Calculated properties

Compound & Space group & System & Functional & Result \\
\hline
Co2PtCu4 & Imm2 & - & BEEF-vdW & density of states within about 0.2 eV of the Fermi level 0.872 states/eV per atom; spin polarisation near the Fermi level -61.13 %; largest spin moment on one atom 1.651 μB \\
MnPdN2 & I-42d & -3.6% [100] uniaxial strain, lateral dimensions fixed & DFT-PBEsol & density of states within about 0.2 eV of the Fermi level 0.669 states/eV per atom; energy relative to the unstrained cell 12.38 meV/atom; uniaxial stress, positive in tension -10.40 GPa \\
SnSe (tin selenide) & Pm-3m & - & DFT-HSE06 & density of states within about 0.2 eV of the Fermi level 0.436 states/eV per atom; mean Fermi velocity 7.151 10⁵ m/s \\
TaPtCu2 & Pmmn & - & DFT-PBEsol & density of states within about 0.2 eV of the Fermi level 0.441 states/eV per atom \\
1T-zirconium ditelluride & - & +3.6% shear deformation between [11-20] and [1-100] & r2SCAN+D3(BJ) & density of states within about 0.2 eV of the Fermi level 0.227 states/eV per atom; mean Fermi velocity 4.016 10⁵ m/s; energy relative to the unstrained cell 3.957 meV/atom; shear stress 1.132 GPa \\
La3ZrIr2Rh2 & P4mm & keeping the Y3ZrIr2Rh2 lattice & DFT-r2SCAN & density of states within about 0.2 eV of the Fermi level 0.519 states/eV per atom \\
YScGa6 & P4/mmm & - & rSCAN & density of states within about 0.2 eV of the Fermi level 0.379 states/eV per atom \\
Nb4CrCuB4 & P4/m & - & OFR2 & density of states within about 0.2 eV of the Fermi level 0.242 states/eV per atom \\
Y2Cu2S & P-6m2 & - & OFR2 & density of states within about 0.2 eV of the Fermi level 0.578 states/eV per atom \\
V5Mo3 & P4/mmm & +2.4% uniaxial strain along [001] & DFT-PBEsol & density of states within about 0.2 eV of the Fermi level 1.023 states/eV per atom; energy relative to the unstrained cell 5.887 meV/atom; uniaxial stress, positive in tension 5.802 GPa \\
Ti3Ru2Ga3 & P-62m & - & SCAN & density of states within about 0.2 eV of the Fermi level 0.648 states/eV per atom \\
Mo4AuGeC2 & P-6m2 & - & PBEsol+SOC & density of states within about 0.2 eV of the Fermi level 0.583 states/eV per atom \\
Sr4Rh3P & Pmm2 & - & DFT (LDA) & density of states within about 0.2 eV of the Fermi level 0.715 states/eV per atom \\
V6O & P-31m & keeping the Ti6O lattice & DFT-PBEsol & density of states within about 0.2 eV of the Fermi level 1.986 states/eV per atom \\
MgRu2P & Cmcm & - & LAK & density of states within about 0.2 eV of the Fermi level 0.405 states/eV per atom \\
MnCoNiAu6 & Cm & - & DFT-r2SCAN & density of states within about 0.2 eV of the Fermi level 0.473 states/eV per atom; spin polarisation near the Fermi level -36.38 %; largest spin moment on one atom 4.280 μB \\